Calculated properties

crystal & case & method & remark & per-cell infrared absorption intensity for light polarized normal to the surface [km/mol] \\
\hline
clean 2×1-reconstructed Si(001) surface & band of the scissor of PH2 bonded to Ge (one mode per cell) at the reacting site after the step PH3(g) → PH2* + H* (at the two atoms of one dimer (bare Ge and bare Ge)), supercell cross-section 2.4 nm² & DFT (PBEsol) & not checked against measurements; the product may have lower forms & 0.8 \\
amorphous SiO$_{2}$ surface with 4.1 OH groups per nm² & band of the symmetric Si-C stretch of CH3 bonded to Si (mixed with the motion of the slab's own bonds; one mode per cell) at the reacting site before the step O-H* + O-SiMe2(NMe2)* → (O)2SiMe2* + HNMe2 (earlier: SiMe2(NMe2)2 binds at O-H and loses NMe2 as HNMe2), supercell cross-section 1.5 nm² & r2SCAN+rVV10 & not checked against measurements; one small patch, and a learned potential made the glass; less sure, as it couples to atoms that were held & 5.7 \\